## cubic GaCr3 [#223], (110) surface plane, terminated by a half-occupied layer of Ga over 2 Cr
DFT (r2SCAN) results
tensile surface stress averaged over directions: 0.8 N/m

## monoclinic Y4GeTe4 [#12], F on the Te site, 4i site at (0.4, 0, 0.6), under the growth conditions most favorable for the defect
r²SCAN+rVV10 with HSE06 band edges results
formation energy with Fermi level in mid gap: 0.92 eV

## TmCd2 [P6/mmm], (0001) surface, ending in half a plane of Tm over 2 Cd
DFT (r2SCAN) results
work function: 2.93 eV

## monoclinic HfO2 [P21/c], In on Hf's site next to interstitial F
hybrid DFT (HSE06) results
remark: In_Hf–F_i(0) can rearrange into a lower defect; the host may rearrange around In_Hf–F_i(0); In_Hf–F_i can rearrange into a lower defect; the host may rearrange around In_Hf(+1); F_i(+1) can rearrange into a lower defect; F_i can rearrange into a lower defect
binding energy (positive if they attract) (Fermi level at the host's own trapped hole's level): 1.10 eV

## monoclinic In5RbS8 [#12], N on the S site, Wyck. 4i, x/a = 0.08, y/b = 0, z/c = 0.63
r²SCAN with HSE06 band edges results
transition level above valence band (+3/+2): 0.47 eV
transition level below conduction band (+3/+2): 1.86 eV
transition level above valence band (+2/+1): 0.77 eV
transition level below conduction band (+2/+1): 1.57 eV
transition level above valence band (+1/-1): 1.22 eV
transition level below conduction band (+1/-1): 1.11 eV

## rock-salt barium selenide [#225], Sr on the Ba site, at the defect's most favorable μ limit
r²SCAN+rVV10 with HSE06 band edges results
formation energy with Fermi level at valence band top (charge +2): 0.76 eV
formation energy with Fermi level at valence band top (charge 0): 0.02 eV

## orthorhombic Gd2SrO4 [#62]
DFT (r2SCAN) results
energy above hull: 0.0 meV/atom
cohesive energy: 6.54 eV/atom
density: 7.31 g/cm³

## orthorhombic Hg2MgSe3 [#44], (010) surface plane, terminated by HgSe over MgSe
r²SCAN+rVV10 results
outer atoms move out from slab middle (Se): 0.19 Å
outer atoms move out from slab middle (Hg): -0.60 Å